Relaxed structures from a DFT study of the etch step NF3(g) → 2 F (each on 1 Ti) + NF (on 1 O), with the surface's Ti-O parted (NF3 breaking its N-F bond) on bare rutile TiO2(110)

They can include metastable forms and reference structures, such as a clean host or a free molecule. Learned potentials proposed many of the starting structures, and made any amorphous part.

A slab (F3H12NO78Ti36), relaxed in r2SCAN+rVV10 with the first 54 atoms held:
130
Lattice="10.9719 0 0 3.3121 10.4601 0 0 0 27.5" pbc="T T F"
H 0.693 0.504 6
H 3.074 2.247 6
H 5.455 3.991 6
H 7.835 5.734 6
H 10.216 7.477 6
H 12.597 9.221 6
H 6.201 1.511 6.433
O 2.484 1.582 6.391
O 4.865 3.325 6.391
H 8.581 3.255 6.433
H 10.962 4.998 6.433
O 7.245 5.068 6.391
H 2.371 6.741 6.433
O 9.626 6.812 6.391
H 4.751 8.485 6.433
O 12.007 8.555 6.391
H 7.132 10.228 6.433
O 3.415 10.299 6.391
O 6.676 0.872 7.001
O 9.057 2.615 7.001
O 11.438 4.358 7.001
O 2.846 6.102 7.001
O 5.227 7.845 7.001
O 7.608 9.588 7.001
Ti 0 0 8.27
Ti 5.486 0 8.27
O 9.032 0.152 8.27
O 4.321 1.591 8.27
Ti 2.381 1.743 8.27
Ti 7.867 1.743 8.27
O 11.413 1.895 8.27
O 6.701 3.335 8.27
Ti 4.761 3.487 8.27
Ti 10.247 3.487 8.27
O 2.821 3.639 8.27
O 9.082 5.078 8.27
Ti 1.656 5.23 8.27
Ti 7.142 5.23 8.27
O 5.202 5.382 8.27
O 11.463 6.821 8.27
Ti 4.037 6.973 8.27
Ti 9.523 6.973 8.27
O 7.583 7.125 8.27
O 2.871 8.565 8.27
Ti 6.417 8.717 8.27
Ti 11.903 8.717 8.27
O 9.963 8.869 8.27
O 5.252 10.308 8.27
O 6.676 0.872 9.538
O 9.057 2.615 9.538
O 11.438 4.358 9.538
O 2.846 6.102 9.538
O 5.227 7.845 9.538
O 7.608 9.588 9.538
O 2.393 1.732 10.308
O 4.779 3.479 10.305
O 7.159 5.222 10.307
O 9.539 6.965 10.305
O 11.926 8.713 10.308
O 3.33 10.452 10.311
Ti 1.223 0.83 11.483
Ti 3.606 2.575 11.459
Ti 5.989 4.323 11.467
Ti 8.372 6.068 11.467
Ti 10.758 7.811 11.459
Ti 13.14 9.559 11.483
O 8.641 0.696 11.562
O 4.737 1.032 11.556
O 11.022 2.439 11.562
O 7.116 2.776 11.557
O 2.431 4.182 11.556
O 9.499 4.521 11.557
O 4.812 5.925 11.557
O 11.88 6.263 11.556
O 7.192 7.669 11.557
O 3.289 8.005 11.56
O 9.574 9.412 11.556
O 5.67 9.749 11.561
Ti 6.706 0.843 11.685
Ti 9.087 2.587 11.685
Ti 11.468 4.329 11.685
Ti 2.878 6.07 11.686
Ti 5.256 7.818 11.686
Ti 7.641 9.557 11.686
O 2.404 1.735 12.841
O 4.776 3.48 12.843
O 7.156 5.225 12.845
O 9.538 6.967 12.843
O 11.918 8.701 12.842
O 3.332 10.447 12.858
O 6.683 0.866 13.528
O 9.062 2.619 13.525
O 11.451 4.358 13.528
O 2.861 6.093 13.53
O 5.238 7.84 13.529
O 7.623 9.58 13.53
Ti 2.397 1.739 14.634
Ti 4.775 3.479 14.637
Ti 7.151 5.23 14.639
Ti 9.538 6.968 14.637
Ti 11.916 8.709 14.634
Ti 0.006 0.005 14.681
O 9.058 0.107 14.919
O 11.46 1.865 14.921
O 4.309 1.627 14.963
Ti 7.874 1.744 15.007
O 6.686 3.372 14.967
Ti 10.258 3.49 15.008
O 2.867 3.593 14.962
O 9.063 5.112 14.968
Ti 1.67 5.224 15.016
O 5.244 5.336 14.961
O 11.444 6.853 14.964
Ti 4.049 6.967 15.013
O 7.626 7.08 14.96
O 2.846 8.598 14.978
Ti 6.433 8.714 15.013
O 10.006 8.821 14.962
O 5.24 10.351 14.977
Ti 8.814 10.454 15.015
O 6.695 0.863 16.077
O 9.085 2.588 16.072
O 11.452 4.347 16.077
O 2.86 6.096 16.079
O 5.247 7.83 16.072
O 7.621 9.583 16.079
N 10.895 0.11 17.229
F 11.359 1.268 17.792
F 12.963 10.436 17.784
F 3.958 9.611 17.873

A slab (F3H12NO78Ti36), relaxed in r2SCAN+rVV10 with the first 54 atoms held:
130
Lattice="10.9719 0 0 3.3121 10.4601 0 0 0 27.5" pbc="T T F"
H 0.693 0.504 6
H 3.074 2.247 6
H 5.455 3.991 6
H 7.835 5.734 6
H 10.216 7.477 6
H 12.597 9.221 6
H 6.201 1.511 6.433
O 2.484 1.582 6.391
O 4.865 3.325 6.391
H 8.581 3.255 6.433
H 10.962 4.998 6.433
O 7.245 5.068 6.391
H 2.371 6.741 6.433
O 9.626 6.812 6.391
H 4.751 8.485 6.433
O 12.007 8.555 6.391
H 7.132 10.228 6.433
O 3.415 10.299 6.391
O 6.676 0.872 7.001
O 9.057 2.615 7.001
O 11.438 4.358 7.001
O 2.846 6.102 7.001
O 5.227 7.845 7.001
O 7.608 9.588 7.001
Ti 0 0 8.27
Ti 5.486 0 8.27
O 9.032 0.152 8.27
O 4.321 1.591 8.27
Ti 2.381 1.743 8.27
Ti 7.867 1.743 8.27
O 11.413 1.895 8.27
O 6.701 3.335 8.27
Ti 4.761 3.487 8.27
Ti 10.247 3.487 8.27
O 2.821 3.639 8.27
O 9.082 5.078 8.27
Ti 1.656 5.23 8.27
Ti 7.142 5.23 8.27
O 5.202 5.382 8.27
O 11.463 6.821 8.27
Ti 4.037 6.973 8.27
Ti 9.523 6.973 8.27
O 7.583 7.125 8.27
O 2.871 8.565 8.27
Ti 6.417 8.717 8.27
Ti 11.903 8.717 8.27
O 9.963 8.869 8.27
O 5.252 10.308 8.27
O 6.676 0.872 9.538
O 9.057 2.615 9.538
O 11.438 4.358 9.538
O 2.846 6.102 9.538
O 5.227 7.845 9.538
O 7.608 9.588 9.538
O 2.399 1.728 10.309
O 4.782 3.473 10.307
O 7.163 5.217 10.307
O 9.543 6.96 10.307
O 11.925 8.704 10.307
O 3.336 10.449 10.309
Ti 1.235 0.828 11.48
Ti 3.611 2.571 11.469
Ti 5.995 4.312 11.466
Ti 8.378 6.057 11.468
Ti 10.757 7.806 11.465
Ti 13.143 9.545 11.469
O 8.643 0.693 11.553
O 4.741 1.028 11.563
O 11.025 2.436 11.558
O 7.12 2.772 11.561
O 2.434 4.18 11.553
O 9.501 4.516 11.561
O 4.813 5.92 11.55
O 11.883 6.26 11.561
O 7.195 7.665 11.55
O 3.292 8.002 11.563
O 9.578 9.409 11.55
O 5.672 9.746 11.571
Ti 6.71 0.834 11.687
Ti 9.093 2.574 11.685
Ti 11.472 4.324 11.685
Ti 2.881 6.065 11.687
Ti 5.265 7.802 11.686
Ti 7.643 9.551 11.686
O 2.402 1.742 12.846
O 4.779 3.479 12.844
O 7.157 5.222 12.846
O 9.538 6.966 12.846
O 11.917 8.707 12.844
O 3.319 10.448 12.847
O 6.696 0.854 13.531
O 9.071 2.603 13.528
O 11.455 4.349 13.528
O 2.868 6.085 13.531
O 5.252 7.812 13.528
O 7.643 9.563 13.527
Ti 2.399 1.728 14.648
Ti 4.778 3.474 14.639
Ti 7.158 5.217 14.64
Ti 9.541 6.962 14.64
Ti 11.921 8.705 14.639
Ti 3.333 10.446 14.649
O 11.458 1.845 14.923
O 5.248 10.325 14.892
O 9.073 0.095 14.957
O 4.313 1.621 14.959
Ti 7.883 1.727 15.014
O 6.693 3.362 14.963
Ti 10.26 3.478 15.007
O 2.874 3.589 14.957
O 9.071 5.104 14.964
Ti 1.674 5.215 15.015
O 5.252 5.328 14.973
O 11.449 6.845 14.963
Ti 4.054 6.959 15.016
O 7.631 7.07 14.971
O 2.856 8.588 14.959
Ti 6.436 8.7 15.008
O 10.01 8.813 14.973
Ti 8.814 10.445 15.016
O 6.693 0.859 16.079
O 9.086 2.591 16.077
O 11.461 4.331 16.077
O 2.863 6.088 16.079
O 5.237 7.847 16.077
O 7.612 9.586 16.076
F 0.347 0.187 17.271
F 2.106 1.475 17.278
N 0.755 1.475 17.694
F 0.889 1.285 19.022

A slab (F3H12NO78Ti36), relaxed in r2SCAN+rVV10 with the first 54 atoms held:
130
Lattice="10.9719 0 0 3.3121 10.4601 0 0 0 27.5" pbc="T T F"
H 0.693 0.504 6
H 3.074 2.247 6
H 5.455 3.991 6
H 7.835 5.734 6
H 10.216 7.477 6
H 12.597 9.221 6
H 6.201 1.511 6.433
O 2.484 1.582 6.391
O 4.865 3.325 6.391
H 8.581 3.255 6.433
H 10.962 4.998 6.433
O 7.245 5.068 6.391
H 2.371 6.741 6.433
O 9.626 6.812 6.391
H 4.751 8.485 6.433
O 12.007 8.555 6.391
H 7.132 10.228 6.433
O 3.415 10.299 6.391
O 6.676 0.872 7.001
O 9.057 2.615 7.001
O 11.438 4.358 7.001
O 2.846 6.102 7.001
O 5.227 7.845 7.001
O 7.608 9.588 7.001
Ti 0 0 8.27
Ti 5.486 0 8.27
O 9.032 0.152 8.27
O 4.321 1.591 8.27
Ti 2.381 1.743 8.27
Ti 7.867 1.743 8.27
O 11.413 1.895 8.27
O 6.701 3.335 8.27
Ti 4.761 3.487 8.27
Ti 10.247 3.487 8.27
O 2.821 3.639 8.27
O 9.082 5.078 8.27
Ti 1.656 5.23 8.27
Ti 7.142 5.23 8.27
O 5.202 5.382 8.27
O 11.463 6.821 8.27
Ti 4.037 6.973 8.27
Ti 9.523 6.973 8.27
O 7.583 7.125 8.27
O 2.871 8.565 8.27
Ti 6.417 8.717 8.27
Ti 11.903 8.717 8.27
O 9.963 8.869 8.27
O 5.252 10.308 8.27
O 6.676 0.872 9.538
O 9.057 2.615 9.538
O 11.438 4.358 9.538
O 2.846 6.102 9.538
O 5.227 7.845 9.538
O 7.608 9.588 9.538
O 2.399 1.73 10.308
O 4.782 3.475 10.306
O 7.162 5.219 10.308
O 9.542 6.962 10.306
O 11.927 8.708 10.308
O 3.331 10.447 10.311
Ti 1.224 0.834 11.475
Ti 3.607 2.577 11.463
Ti 5.989 4.324 11.468
Ti 8.371 6.069 11.467
Ti 10.756 7.811 11.463
Ti 13.135 9.557 11.48
O 8.644 0.693 11.558
O 4.739 1.03 11.56
O 11.024 2.437 11.555
O 7.12 2.774 11.56
O 2.432 4.178 11.551
O 9.501 4.518 11.56
O 4.814 5.923 11.552
O 11.882 6.26 11.56
O 7.196 7.667 11.551
O 3.29 8.003 11.569
O 9.574 9.41 11.552
O 5.671 9.746 11.564
Ti 6.706 0.841 11.685
Ti 9.085 2.587 11.685
Ti 11.468 4.327 11.686
Ti 2.877 6.069 11.686
Ti 5.258 7.815 11.687
Ti 7.639 9.557 11.687
O 2.401 1.737 12.844
O 4.777 3.48 12.845
O 7.157 5.223 12.846
O 9.537 6.965 12.844
O 11.91 8.705 12.842
O 3.332 10.457 12.853
O 6.688 0.861 13.529
O 9.071 2.609 13.527
O 11.455 4.348 13.53
O 2.867 6.073 13.528
O 5.256 7.824 13.529
O 7.627 9.573 13.532
Ti 2.398 1.733 14.638
Ti 4.777 3.476 14.639
Ti 7.159 5.222 14.641
Ti 9.54 6.965 14.639
Ti 11.923 8.703 14.639
Ti 3.328 10.451 14.662
O 9.071 0.1 14.928
O 11.465 1.853 14.944
O 2.861 8.583 14.906
O 4.313 1.622 14.963
Ti 7.881 1.74 15.007
O 6.69 3.365 14.965
Ti 10.267 3.48 15.012
O 2.871 3.588 14.969
O 9.068 5.107 14.965
Ti 1.676 5.22 15.016
O 5.25 5.331 14.969
O 11.448 6.848 14.962
Ti 4.057 6.962 15.01
O 7.629 7.073 14.972
Ti 6.437 8.708 15.016
O 10.008 8.815 14.964
O 5.245 10.341 14.959
Ti 8.819 10.449 15.016
O 6.705 0.854 16.079
O 9.083 2.592 16.075
O 11.455 4.346 16.079
O 2.859 6.102 16.077
O 5.234 7.844 16.077
O 7.626 9.579 16.08
F 14.156 10.352 17.163
F 12.428 9.056 17.454
N 12.832 10.362 17.721
F 13.115 10.297 19.038
